We ran PBEsol on HSE06 geometries on the S_Si-B_Si associate in diamond cubic elemental silicon (charge 0, spin 1/2, about C3v symmetry, nucleus: Si with 1 B at 2.02 Å and 3 Si at 2.36 to 2.38 Å, 2.02 Å from the atom with the most spin, mean of 3 alike) (remark: probably depends on the cell's size) and found that its net spin on the atom (in its Voronoi cell) is 0.011 electrons. When the B_Si-B_C associate in 4H-carborundum (4H polytype, charge -1, spin 1/2, on the hexagonal site of Si and the quasi-cubic site of C, about Cs symmetry, nucleus: Si with 4 C at 1.88 to 1.90 Å, 4.65 Å from the atom with the most spin, mean of 2 alike) is calculated with HSE06, the net spin on the atom (in its Voronoi cell) is 0.019 electrons, the net s spin on the atom (in its PAW sphere) is 0.003 electrons, the net p spin on the atom (in its PAW sphere) is 0.009 electrons and the net d spin on the atom (in its PAW sphere) is 0.004 electrons.